Simulation summary

| Formula | Case | Functional | Remark | Result |
|---|---|---|---|---|
| a free-standing (001) film of 6 cation layers cut from monoclinic (P21/c) ZrO2 | 2×1 cell, bare, doped with 2 Nd for Zr and 1 O vacancy per 54 Å² cell, dopants in the middle layers | r²SCAN on r²SCAN+rVV10 geometries | not checked against measurements; the doped film is only metastable; includes a rearrangement of a face | solution energy (taking up hexagonal Nd2O3 and giving off monoclinic ZrO2) 0.326 eV per Nd; magnitude of the change on doping in the vacuum-level step 0.56 eV |
| slab model of the monoclinic HfO₂ (001) surface (P21/c, free-standing, 6 cation layers) | Nd-doped on Hf sites in a 2×1 cell, 2 Nd and 1 O vacancy per 53 Å² cell, bare, dopants in the outermost cation layer | r²SCAN on r²SCAN+rVV10 geometries | not checked against measurements; includes a lasting rearrangement of the host | solution energy (taking up hexagonal Nd2O3 and giving off monoclinic HfO2) -0.597 eV per Nd; change on doping in the vacuum-level step (face near the dopants minus far face) -1.57 eV |
| free-standing (001) slab of polar orthorhombic (Pca21) Hf₀.₅Zr₀.₅O₂ with 6 cation layers | c-axis polar, Hf and Zr planes alternating, (1×2) cell, 2 OH⁻ adsorbed at the positive polar face and 2 H⁺ at the negative polar face, 2 Nd substituted for Hf and 1 O vacancy in each 53 Å² cell, dopants in the first cation layer of the negative polar face | r²SCAN+rVV10 | not checked against measurements | solution energy (taking up hexagonal Nd2O3 and giving off monoclinic HfO2) -0.590 eV per Nd |